First-principles data

orthorhombic LaOsAl4 (Pmma, orthorhombic) was studied in r²SCAN, where its formation energy equals -0.58 eV/atom.
Within SevenNet-l3i5 (machine-learned potential), tetragonal Mn2CrSi (I4/mmm, tetragonal) (remark: doubtful: it relaxed to a cell whose proportions differ from the given one's by over 8%) is found to have a formation energy of -0.39 eV/atom.
monoclinic Ag2CuSiSTe3 (Cm, monoclinic) was studied in r²SCAN, where its formation energy equals -0.17 eV/atom.
Within GGA-PBEsol, MnAu6Cd (C2/m) is found to have a formation energy of -0.09 eV/atom.
Within GGA-PBEsol, rhombohedral Hg2Zn3STe4 (R3m, rhombohedral) is found to have a formation energy of -0.29 eV/atom.
monoclinic C13H10N4Te5 (C2, monoclinic) was studied in rVV10, where its formation energy equals 0.12 eV/atom.
tetragonal FeCo3Al4 (P4/mmm, tetragonal) was studied in OFR2 (remark: doubtful: it includes the strain energy of another functional's geometry), where its formation energy equals -0.54 eV/atom.
CoNiCl6 (R3m) was studied in BEEF-vdW (remark: doubtful: it includes the strain energy of another functional's geometry), where its formation energy equals -0.61 eV/atom.